DFT results

When Mg2ScNbO6 [R3] is calculated with G0W0 with the Bethe-Salpeter equation (from r²SCAN) (remark: estimated for the indirect exciton, with the direct one at 5.00 eV), the calculated optical energy gap from BSE on top of G0W0 is 4.87 eV. When Bi2RuO7 [P-1] is calculated with r²SCAN+rVV10, the net magnetization is 0.00 μ_B/atom. We ran r²SCAN on tetragonal Al5NaP4Te2 [I-4m2] and found that its mean atomic volume is 23.5 Å^3/atom. When rhombohedral RuHfCu2S5 [R3m] is calculated with r²SCAN+rVV10, the mean atomic volume is 17.7 Å^3/atom.